Computed values

monoclinic InSiO3 (C2/c) / r²SCANh / computed least direct gap: 3.71 eV / computed band gap with spin-orbit coupling: 3.62 eV / density: 5.01 g/cm³ / energy above competing phases: 138 meV/atom